First-principles data

At the GGA-PBEsol level, the Ti-Pd-Au compound TiPdAu6 (No. 12) (under uniaxial strain of -1% in the [100] direction) shows a cell volume per atom of 16 A^3/atom.

According to GGA-PBEsol, CdHg3Zn3Te7 (cadmium mercury zinc telluride) (No. 160) ((0001) in-plane biaxial strain of +1.2%) has a cell volume per atom of 32 A^3/atom.